First-principles data

| Compound | System | Theory | Remark | Mean initial-state ΔEB(O 1s) relative to the same atoms with no defect [eV] |
|---|---|---|---|---|
| a-InGaZnO4 obtained at a quenching rate of 3 K ps⁻¹ | 13 non-hydroxyl O atoms (those within 4 Å of the defect) at interstitial H (charge -1; as a hydroxyl; nearest metals Ga at 2.4 Å, Ga at 2.4 Å, Zn at 2.5 Å, In at 3.1 Å and In at 3.2 Å) | r2SCAN | not checked against measurements; a learned potential made the glass; metals trap two of the electrons, and in HSE06 such forms are almost never as stable as charge +1; includes a lasting rearrangement of the glass; without the cell's charged background, about 0.2 eV higher per unit of positive charge | -0.06 |